Computed values

With r2SCAN, we obtain for In5AlP6 [Pm] (+1.5% biaxial strain in the (010) plane) a directionally averaged hole effective mass (harmonic mean) of 0.203 m_0, a strain energy of 4.883 meV atom⁻¹ and a ⟨σ_∥⟩ (tension positive) of 2.095 GPa.
With PBEsol, we obtain for tetragonal CrTiNbN3 [I4mm] (remark: not the ground state) a Voigt–Reuss–Hill shear modulus of 147.1 GPa, a Young's modulus (Voigt–Reuss–Hill average) of 377.2 GPa, a single-crystal elastic constant C11 of 490.4 GPa, a single-crystal elastic constant C12 of 237.7 GPa, a single-crystal elastic constant C13 of 136.1 GPa and a single-crystal elastic constant C33 of 594.1 GPa.
With LDA, we obtain for YCu2Sn2 [P4/nmm] (-2% biaxial strain in the (001) plane) a DOS within ~0.2 eV of E_F of 0.337 states/eV per atom.
Calculations on rhombohedral CuPbF6 [R-3] with PBEsol yield a DOS within ~0.4 eV of E_F of 0.267 states/eV per atom, a degree of spin polarisation around E_F of -96.52 % and a maximum site-projected spin moment of 0.762 μ_B.
With HSE06, we obtain for CoZn [Pmmn] (remark: doubtful: it relaxed to a cell whose proportions differ from the given one's by over 8%) a total magnetic moment per atom of 0.85 μ_B/atom.
With r2SCAN+D3(BJ), we obtain for orthorhombic Nb2WVS8 [Pmm2] an E_form of -1.16 eV atom⁻¹.
Calculations on hexagonal AgSn [P6/mmm] with PBEsol (remark: doubtful) yield a DOS within ~0.2 eV of E_F of 0.421 states/eV per atom.
With PET-OMat-S (machine-learned potential), we obtain for orthorhombic Lu4PdPtN4 [Cmmm] a V/N of 14.1 Å³ per atom.